{"compound": "a-InGaZnO (In:Ga:Zn = 1:4:1)", "system": "O atom (bonded to 3 Ga at 1.81 to 2.12 Å), pristine structure from quench run 4", "method": "LAK on r2SCAN geometries", "remark": "such values missed their lab check; a learned potential made the glass", "¹⁷O NMR quadrupolar coupling parameter C_Q [MHz]": 2.89}
{"compound": "magnesium-doped InAlP2 (P-4m2) containing 6.8×10²⁰ cm⁻³ of substitutional Mg_In (6.25% of that sublattice)", "system": "chemically ordered alloy, periodic neutral impurities, r2SCAN lattice of the undoped host, spin-orbit coupling neglected", "method": "HSE06 on r2SCAN geometries", "remark": "this method missed its lab check", "calculated Δ(EC − EV) on doping for the host-like band edges [eV]": -0.016}
{"compound": "a-Al2O3-coated a-SiO2", "system": "O atom (bonded to 2 Si at 1.61 to 1.62 Å with an angle of 122°; 3.4 Å from the defect's centre; 1.7 Å into the amorphous SiO2 from the interface) at interstitial H (charge -1; 3.8 Å into the amorphous SiO2 from the interface) in a stack", "method": "r2SCAN ΔSCF on HSE06 geometries", "remark": "atoms' shifts narrowly missed their lab check; one small model of the interface; atoms move off their sites; includes this model's interface dipole; not converged with the cell's size", "O 1s CLS vs. mean BE inside defect-free a-Al2O3 [eV]": -0.45}
{"compound": "hydroxylated α-phase Al2O3(0001) at 15.3 bridging OH per nm²", "system": "reaction O-Si(SiCl3)Cl2* + H2O → O-Si(SiCl3)Cl(OH)* + HCl (co-reactant's ligand exchange; following O-H* + Si2Cl6 → O-Si(SiCl3)Cl2* + HCl; the grafted Si is bonded to one O and two OH of the surface; SiCl3 = trichlorosilyl), lateral cell size 1.37 nm²", "method": "transition-state theory on HSE06-D3(BJ)//r2SCAN+rVV10", "remark": "r2SCAN+rVV10 missed its lab check on barriers; the products lie above the transition state; the saddle may be that of another motion", "log10 of the gas-surface reaction rate per available site (s⁻¹) at a reactant partial pressure of 1 Torr and 100 °C": 4.8, "log10 of the gas-surface reaction rate per available site (s⁻¹) at a reactant partial pressure of 1 Torr and 200 °C": 4.4, "log10 of the gas-surface reaction rate per available site (s⁻¹) at a reactant partial pressure of 1 Torr and 300 °C": 4.1, "log10 of the gas-surface reaction rate per available site (s⁻¹) at a reactant partial pressure of 1 Torr and 400 °C": 3.9, "log10 of the first-order rate constant in s⁻¹ for barrier crossing from the adsorbed state at 100 °C": 5.5, "log10 of the first-order rate constant in s⁻¹ for barrier crossing from the adsorbed state at 200 °C": 7.0}
{"compound": "amorphous Ga-Zn oxide (Ga:Zn = 2:1)", "system": "O atom (neighbours Ga at 1.84 Å (which has 4 O), Ga at 1.88 Å (5 O), Zn at 1.97 Å (4 O)), defect-free, quenched sample 2, 1 eV broadening, energy scale calibrated to ZnO's measured peak", "method": "r2SCAN with half a core hole", "remark": "not checked against measurements; a learned potential made the glass", "O K-edge absorption cross section at the 1st of 2 peaks [Mb]": 1.03, "maximum cross-section σ_max of O K-edge absorption peak 2 of 2 [Mb]": 1.10}
{"compound": "initially bare Si0.5Ge0.5(100), with buckled dimers (p(2×2)), after adsorbing 6.5 H per nm²", "system": "1.23 nm² cell", "method": "r2SCAN+rVV10", "remark": "one random arrangement of the alloy; this method missed its lab check on level shifts", "energy of the highest occupied electronic state in the slab's upper half, with the vacuum level at zero [eV]": -5.04, "CBM of the slab's upper half vs. vacuum [eV]": -3.58}
{"compound": "amorphous Ga-Zn-O with Ga:Zn = 5:1", "system": "Ga atom (neighbours O at 1.79, 1.83 and 1.83 Å; H at 1.59 Å; nearest metal Ga at 3.08 Å; 1.59 Å from the defect) at an O vacancy with two H 2.7 and 4.2 Å away (charge +2; as one H on metal and a hydroxyl; the missing O was bonded to 3 Ga; the metals nearest to the vacant site are Ga at 2.0 Å, Ga at 2.1 Å, Ga at 2.4 Å, Ga at 2.8 Å and Ga at 3.4 Å)", "method": "r2SCAN", "remark": "not checked against measurements; a learned potential made the glass; without the cell's charged background, about 0.2 eV higher per unit of positive charge; with the core hole its sign may differ", "Ga 1s binding energy shift in the initial-state approximation, relative to the Ga mean in the pristine film [eV]": 0.23, "initial-state Ga 1s core-level binding energy shift relative to the same atom in the defect-free structure [eV]": 0.14}
{"compound": "cobalt silicide CoSi", "space_group": "P213, cubic", "system": "freestanding 1.1 nm (100) film, 20 atomic layers, Co/Si termination on both surfaces, each cut 0.87 Å above the next Co/Si layer, ordered Cl adlayer on the top surface at 5.2 atoms/nm², T = 300 K, transport along the higher-conductance in-plane <100> direction", "method": "r2SCAN", "remark": "not checked against measurements; magnetic here, unlike the bulk, perhaps spuriously; functionals differ widely on its moments", "Sharvin conductance per unit width with EF shifted by -0.2 eV [G₀/nm]": 3.53, "Sharvin conductance per unit width with EF shifted by -0.1 eV [G₀/nm]": 3.16, "Sharvin conductance per unit width with EF shifted by +0.1 eV [G₀/nm]": 3.18, "Sharvin conductance per unit width with EF shifted by +0.2 eV [G₀/nm]": 3.11}